Q: What does PBEsol give for La1 Nb2 O8 Y1 in C2?
A: The minimum first-shell distance around O is 1.849 Å and the maximum first-shell O–neighbour separation r_max is 1.931 Å.